Computed values

MnFe in P6mm | DFT-PBEsol (remark: doubtful) | magnetic moment 0.14 μB per atom
Ni7Al in Fm-3m, No. 225 | OFR2 | magnetic moment 0.38 μB per atom
MnFe4Pt3Pd4 in Pmmm, +4.5% shear strain between [100] and [010] | v2-sregTM (remark: not the ground state) | magnetic moment 1.54 μB per atom
L12 TiCo3 in Pm-3m | v2-sregTM | magnetic moment 0.70 μB per atom
CdMn2O4 in Imma, No. 74 | DFT (r2SCAN) | magnetic moment 0.29 μB per atom
C16H28CuN2O2 in C2/c, No. 15, biaxially strained by -1.5% in the (100) plane | r2SCAN+D4 | magnetic moment 0.02 μB per atom
Sr2FeCuO4 in C2/m, No. 12 | AK13 | magnetic moment 0.00 μB per atom
Na2LiVH6 in Fm-3m | LDA (VWN) | magnetic moment 0.20 μB per atom
MnCo4Ga3 in Pmmm, +1.6% biaxial strain in the (100) plane | N12 | magnetic moment 0.58 μB per atom
Co2RhAl in P4/mmm, No. 123 | hybrid DFT (HSE06) | magnetic moment 0.99 μB per atom
Co2Cu in P-3m1, No. 164 | DFT-PBEsol | magnetic moment 1.05 μB per atom
BeMnS2 in I-42d | PBEsol+SOC | magnetic moment 0.00 μB per atom
Mo2WRu4Co in C2/m, on the lattice of Nb2WRu4Co | DFT (r2SCAN) | magnetic moment 0.07 μB per atom
Pd4CoIr7 in C2, No. 5 | HSEsol | magnetic moment 0.26 μB per atom
VSn3S7Te in P3m1, No. 156 | DFT (LDA) | magnetic moment 0.09 μB per atom
Co2Te in Cmcm, No. 63 | rev-vdW-DF2 | magnetic moment 0.71 μB per atom